Calculated properties

We ran ωB97M-V//r2SCAN+rVV10 on the reaction Cl* + H* → HCl(g) (recombinative desorption; both atoms leave one Ge atom) with both atoms from the first of two neighbouring top atoms that aren't dimerised (GeH-Cl and GeH-H) on otherwise H-covered Ge (001)-2×1 surface with −3.0% in-plane lattice strain (2.41 nm² slab cell) (remark: not checked against measurements) and found that its reaction energy (to the separated products) is 1.55 eV, its reaction energy (to the adsorbed products, before desorption) is 1.35 eV and its desorption energy of the gaseous product is 0.20 eV.
When the reaction AlH3Cl* + MoCl3* → MoHCl3* + AlH2Cl* on Mo(110) is calculated with optB88-vdW//rev-vdW-DF2 (remark: this method puts whole depositions too far uphill; a bond is so stretched that an adsorbate may be little more than its pieces), the reaction energy (each species adsorbed separately) is -1.03 eV.
We ran RPBE//rev-vdW-DF2 on cyclo[C(CH2CH3)(SiH2)CHCHCHCH]* decomposition to adsorbed ethylcyclopentadienyl and SiH2* over Si-terminated CoSi2(111) (remark: not checked against measurements) and found that its reaction energy (each species adsorbed separately) is -0.41 eV.
We ran RPBE//rev-vdW-DF2 on cyclo[CH(SiH)CHCHCHCH]* → cyclo[CH(Si)CHCHCHCH]* + H* on Co/Si-terminated CoSi(100) (remark: not checked against measurements) and found that its reaction energy (each species adsorbed separately) is 0.26 eV.
We ran ωB97M-V//r2SCAN+rVV10 on the reaction Si-H* + SiHCl3 → Si-SiCl3* + H2 on Si(110), with one H on each top Si atom (1.25 nm² cell) (remark: not checked against measurements) and found that its reaction energy (from the separated reactants to the adsorbed products) is -0.06 eV, its reaction energy (from the separated reactants to the separated products) is 0.01 eV and its desorption energy of the gaseous product is 0.06 eV.
When the reaction SiH3* + H* → SiH4(g) (recombinative desorption) at an adatom and the nearest rest atom (N-SiH3 and Ga-H) on otherwise H-capped (2×2) GaN(0001) bearing adatoms of nitrogen (1.05 nm² slab cell) is calculated with ωB97M-V//r2SCAN+rVV10 (remark: not checked against measurements), the reaction energy (to the separated products) is 3.72 eV, the reaction energy (to the adsorbed products, before desorption) is 3.16 eV and the desorption energy of the gaseous product is 0.55 eV.
We ran RPBE//rev-vdW-DF2 on the reaction Ru(cyclo[C(CHCH3)CHCHCHCH])(dmpd)* → Ru(dmpd)* + cyclo[C(CHCH3)CHCHCHCH]* on Ru(0001) (dmpd: 2,4-dimethylpentadienyl) (remark: this method puts whole depositions too far uphill) and found that its reaction energy (each species adsorbed separately) is -0.68 eV.
When the reaction SiH2I2 → SiH2I* + I* at a full inhibitor layer of butanethiol (bound by BuSH → C4H9* + S* + ½ H2; 2.7 per nm²), less one molecule per cell, on bare W(110) surface (lateral cell area: 1.48 nm²) is calculated with rev-vdW-DF2//r2SCAN+rVV10 (remark: not checked against measurements), the reaction energy (from the separated reactants to the adsorbed products) is -2.90 eV.
When SiH4(ads) → SiH3(ads) + H(ads) on Si-terminated tetragonal WSi2(112) is calculated with r2SCAN+rVV10//rev-vdW-DF2 (remark: not checked against measurements), the reaction energy (each species adsorbed separately) is -1.36 eV.
When the reaction CH3CH2CH* → CH3CH2C* + H* on Rh(211) is calculated with r2SCAN+rVV10//rev-vdW-DF2 (remark: not checked against measurements; the slab's lower magnetic state isn't used), the reaction energy (each species adsorbed separately) is -0.69 eV.
When the reaction SiHOC(CH3)(CHC(CH3)(O))* → SiOC(CH3)(CHC(CH3)(O))* + H* on Si-terminated IrSi(011) (axes b < a < c) is calculated with rev-vdW-DF2 (remark: not checked against measurements), the reaction energy (each species adsorbed separately) is 0.48 eV.
We ran rev-vdW-DF2 on CH3CH(CH3)NCH* → CH3CH(CH3)N* + CH* on Al/Ni-terminated NiAl(110) (remark: not checked against measurements) and found that its reaction energy (each species adsorbed separately) is -0.19 eV.
We ran HSE06-D3(BJ)//r2SCAN+rVV10 on the reaction [C4H11O2Si]* + Mo(CO)6 → [C4H11O2Si]Mo(CO)5* + CO at a full inhibitor layer of butyltrihydroxysilane (bound by Si(nBu)(OH)3 + H* → SiC4H11O2* + H2O; 2.8 per nm²) on amorphous SiO2 with 4.1 OH per nm² (1.45 nm² cell) (remark: not checked against measurements; one patch of a glass that a learned potential made; the separated products may be too high; the slab has a lower form) and found that its reaction energy (from the separated reactants to the separated products) is 0.41 eV.
We ran r2SCAN+rVV10 on the reaction O-H* + MoCp2H2 → O-MoH(C5H5)2* + H2 (MoCp2H2 = bis(cyclopentadienyl)dihydridomolybdenum) on TiN(111) with θ(O) = 1 at the next N sites and θ(H) = 1/3 on top of the O (lateral cell area: 0.93 nm²) (remark: not checked against measurements) and found that its reaction energy (from the separated reactants to the separated products) is 0.71 eV.
We ran RPBE//r2SCAN+rVV10 on the reaction NH3(g) → NH2* + H* (dissociative adsorption) at neighbouring atoms of two dimers in one row (bare Ge and bare Ge) on clean Si(001)-2×1 (2.36 nm² cell) (remark: not checked against measurements; a state with two lone dangling bonds may have a lower, spin-polarized form) and found that its reaction energy (from the separated reactants to the product) is -0.15 eV.
We ran optB88-vdW//r2SCAN+rVV10 on the reaction [C2H3O2]* + AlMe3 → Me* + [C2H3O2]AlMe2* (AlMe3 = trimethylaluminium) at a full inhibitor layer of acetic acid (bound by AcOH + OH* → C2H3O2* + H2O; 5.4 per nm²), less one molecule per cell, on amorphous Al2O3 with 7.2 OH per nm² (1.11 nm² cell) (remark: not checked against measurements; a chelated product may be lower; one patch of a glass that a learned potential made; other bonds change too; the reference layer relaxed to a lower form; the slab has a lower form) and found that its reaction energy (from the separated reactants to the adsorbed products) is -0.54 eV.